According to PBE, PbGe9 (space group Cm, monoclinic) has a heat of formation of 0.07 eV per atom.